Computed values

Within r2SCANh, SnPb2TeO4Br2 (Amm2) (+2.4% biaxial strain in the (100) plane, other dimensions held) is found to have a theoretical smallest direct gap of 2.507 eV.

Within GGA-PBEsol, tetragonal ordered Ga0.5In0.5P0.75As0.25 (I-4m2, tetragonal) is found to have an energy relative to the Cmm2 order of 12.49 meV/atom.

Within MACE-MPA-0 (machine-learned potential), orthorhombic NiCu6 intermetallic (Fmmm, orthorhombic) is found to have a lowest optical phonon at the zone centre (negative if imaginary) of -58.67 cm⁻¹.

In the lab, Al2Cu (I4/mcm) shows a formation enthalpy of -9.75 kcal/mol (298 K). Al2Cu (I4/mmm) was studied in PBEsol+D3(BJ) (remark: doubtful: it includes the strain energy of another functional's geometry), where its energy of formation equals -0.08 eV/atom.

triclinic C3H7PO2 (P-1, triclinic) (under an applied pressure of 3 GPa) was studied in r2SCAN+D3(BJ) (remark: doubtful), where its mean electron mass equals 3.90 m_e.

tetragonal vanadium telluride (V5Te4) (I4/m, tetragonal) (+2.25% shear, axes [001] and [110]) was studied in GAM, where its net moment equals 0.05 μB/atom.

cubic Cu3SO4F (P-43m, cubic) was studied in MGGAC, where its density of states within about 0.2 eV of the Fermi level equals 0.541 states/eV per atom.

Within HSE, monoclinic ordered Hg0.5Zn0.5Se0.5Te0.5 (C2, monoclinic) (P1 ordering, 50% unlike pairs) is found to have a theoretical band gap of 0.83 eV.